Simulation summary

1. (11-20)-oriented hexagonal HfWN2 surface (space group No. 187), d_slab = 7.3 Å: PET-OMAD-S (machine-learned potential) surface energy 1.01 J/m²
2. (0 0 1)-oriented β-iron monoboride surface (space group No. 62), d_slab = 4.0 Å: LDA (remark: doubtful: it includes the strain energy of another functional's geometry) surface energy 3.59 J/m²
3. PbSrNb2O6 (space group I-42m), (100) surface, 11.5 Å film: PBE surface energy 0.90 J/m²
4. (1 1 1)-oriented cubic cobalt surface (space group No. 225), d_slab = 10.0 Å: PBEsol surface energy 2.48 J/m² [measured: Co (Fm-3m): mean surface energy = 2.282 J/m² (high temperature, near melting point)]